| Compound | Space group | Case | Functional | Remark | Result | lab value |
|---|---|---|---|---|---|---|
| FeSn2 | #140 | shear strain of +4.5% between the [100] and [001] directions | r2SCAN+SOC | - | density of states within about 0.2 eV of the Fermi level 0.453 states/eV per atom; largest spin moment on one atom 2.170 μB; largest orbital moment on one atom, in size 0.072 μB | unstrained FeSn2 (tetragonal, I4/mcm): ordered moment = 1.6 μB (for Fe, neutron diffraction) |
| Ti5Co4Al | P4/mmm | -3% biaxial strain in the (110) plane | mBEEF | doubtful | density of states within about 0.2 eV of the Fermi level 0.613 states/eV per atom | - |
| YRu | Pm-3m | - | WC | - | density of states within about 0.2 eV of the Fermi level 0.889 states/eV per atom; mean Fermi velocity 5.456 10⁵ m/s | - |
| La2AgGa | Fm-3m | - | r2SCAN | - | density of states within about 0.2 eV of the Fermi level 0.885 states/eV per atom; mean Fermi velocity 2.552 10⁵ m/s; shear modulus (Hill average) 19.59 GPa; Young's modulus (Hill average) 52.48 GPa; elastic constant C11 72.49 GPa; elastic constant C12 45.53 GPa | - |
| HfHgGa2 | #123 | - | HSEsol | - | density of states within about 0.2 eV of the Fermi level 0.275 states/eV per atom; mean Fermi velocity 8.670 10⁵ m/s | - |
| HfNiGeSi | #129 | - | OFR2 | - | density of states within about 0.2 eV of the Fermi level 0.535 states/eV per atom | - |
| VCoGe | #186 | - | r2SCAN | - | density of states within about 0.2 eV of the Fermi level 0.271 states/eV per atom; shear modulus (Hill average) 81.98 GPa; Young's modulus (Hill average) 212.1 GPa; energy relative to the P4/nmm structure -255.7 meV/atom; Poisson's ratio (Hill average) 0.293; longitudinal speed of sound in a polycrystal 5.999 km/s | - |
| Ni3CuAl2 | #156 | - | mBEEF | - | density of states within about 0.2 eV of the Fermi level 0.653 states/eV per atom | - |
| TiCuB | #164 | - | TPSS | - | density of states within about 0.2 eV of the Fermi level 0.470 states/eV per atom | - |
| NbPt3 | #139 | (001) in-plane biaxial strain of +2.4%, no out-of-plane cell relaxation | vdW-DF3-opt1 | doubtful: the average over energy may be far from the value at the Fermi level itself, and can even change the other way | density of states within about 0.2 eV of the Fermi level 0.531 states/eV per atom | - |
| Mg2RhAl3 | R-3m | at 10 GPa | PBEsol | - | density of states within about 0.2 eV of the Fermi level 0.300 states/eV per atom; shear modulus (Hill average) 81.75 GPa; Young's modulus (Hill average) 204.8 GPa; elastic constant C11 233.2 GPa; elastic constant C12 79.47 GPa; elastic constant C13 82.58 GPa | - |
| Ga4NP2Sb | #156 | - | mBEEF | - | density of states within about 0.2 eV of the Fermi level 0.106 states/eV per atom | - |
| YCo | #63 | constrained to the YAl lattice | rev-vdW-DF2 | - | density of states within about 0.2 eV of the Fermi level 1.103 states/eV per atom; mean Fermi velocity 2.296 10⁵ m/s; spin polarisation near the Fermi level -13.42 %; largest spin moment on one atom 0.888 μB | - |
| KAsTe3 | #71 | - | r2SCAN | - | density of states within about 0.2 eV of the Fermi level 0.447 states/eV per atom | - |
| cubic perovskite BaNbO3 | #221 | ε_biax = +2% in the (110) plane | r2SCAN+rVV10 | - | density of states within about 0.2 eV of the Fermi level 0.262 states/eV per atom | - |
| Ti3Se2Te4 | #187 | - | LDA | - | density of states within about 0.2 eV of the Fermi level 0.639 states/eV per atom | - |